Calculated properties

With HSE06 hybrid DFT, we obtain for N on O's site next to Zn on In's site in bixbyite In2O3 (Ia-3) (charge -1, spin 1/2, on the In site with 6 O at a mean 2.19 Å, about C1 symmetry, nucleus: In with 1 N at 2.11 Å and 5 O at 2.20 to 2.23 Å, 2.11 Å from the atom with the most spin) (remark: the isotropic part lacks core polarization) an indium-115 isotropic HFC constant of -223 MHz and a b(¹¹⁵In) (A∥ = a + 2b) of -2.83 MHz.